DFT results

Calculations on orthorhombic La3Ni4In4 (space group Immm) with DFT (r2SCAN) yield an In-site V_zz of -8.42 ×10²¹ V/m², an indium electric field gradient (EFG) asymmetry parameter of 0.36, an abs(C_Q) for In of 157 MHz and a highest-frequency In NQR line of 25.9 MHz.
Calculations on monoclinic Y3Ir2Ge4 (space group C2/m) with DFT (r2SCAN) yield a wavelength of the dip in R(λ) of 410 nm and a reflectance at the dip of 41 %.
Calculations on monoclinic MgNpBr6 (space group C2/m) with r²SCAN+rVV10 yield an in-plane electron effective mass of 5.5 m_e, a m*_DOS (electrons) of 10 m_e, an effective density of states at the conduction band edge at 300 K of 8.2e+20 cm⁻³, a CB1–CB2 separation within the CBM spin channel of 0.01 eV, a valence-band hole effective mass of 12 m_e and an in-plane hole effective mass of 12 m_e.
With r²SCAN+SOC, we obtain for trigonal Rb2Pb2AsP (space group P3m1) a VB spin splitting of 86 meV, a spin-orbit-induced spin splitting in the conduction band of 210 meV and a conduction-band spin-splitting coefficient α of 2.2 eV Å.